otherwise H-terminated Si(001)-2×1, band of the symmetric Si-H stretch of SiH3 bonded to Ge (one mode per cell) at the reacting site after the step SiH4(g) → SiH3* + H* (at the two atoms of one dimer (bare Si and bare Ge)), lateral cell size 2.4 nm² by rev-vdW-DF2 (remark: the product may have lower forms) → average bond length for the stretching mode 1.496 Å
L12 NbRh3, r2SCAN-optimized geometry by r2SCAN + Boltzmann transport with a constant mean free path (remark: not checked against measurements) → transverse orbital magnetoresistance Δρ/ρ at Bλ = 100 T nm (averaged over three axes) 0.31 %, transverse orbital magnetoresistance Δρ/ρ at Bλ = 1000 T nm (averaged over three axes) 20 %, orbital contribution to the longitudinal magnetoresistance at Bλ = 100 T nm, averaged over x, y and z 0.057 %, orbital contribution to the longitudinal magnetoresistance at Bλ = 1000 T nm, averaged over x, y and z 1.2 %
gas-phase dissociative ionization e⁻ + GaMe(OH)2 → GaMe(OH) + OH⁺ + 2 e⁻ by ωB97M-V//ωB97X-D3(BJ) (remark: not checked against measurements) → thermodynamic threshold energy at 0 K 17.42 eV
near-interfacial V_O in an amorphous Al2O3/InGaZn4O7 bilayer, both layers amorphous, 0.4 Å into the a-Al2O3 from interface 2 by HSE06 (remark: one site in one model; a metastable level; this method missed its lab check) → (+1/0) charge transition level above the VBM of amorphous InGaZn4O7 2.21 eV